Simulation summary

| Formula | Symmetry | System | Theory | Result |
|---|---|---|---|---|
| (110) tetragonal ordered Mg0.25Hg0.25Zn0.5S surface | I-42m, #121 | outermost layer MgHgS2, subsurface Zn2S2, from the bulk band edges | r²SCAN | ionization potential (IP) 6.19 eV |
| tetragonal NbO2 (niobium dioxide) | I4_1/a, #88 | (100) surface plane, outermost layer O, subsurface O and Nb, from the bulk band edges | r²SCAN | electron affinity χ 4.67 eV |
| (101) tetragonal Zr2FePdBi2 surface | I-42d, #122 | outermost layer a half layer of ZrBi, subsurface Pd | r²SCAN | energy separation of unfilled surface states below the conduction-band bottom 0.49 eV; average surface stress (fxx + fyy)/2 (positive in tension) 1.1 N/m |
| KEuCu2Te4 | P4mm | (100) surface, ending in EuCuTe2 over KCuTe2 | r²SCAN+rVV10 | WF 4.60 eV |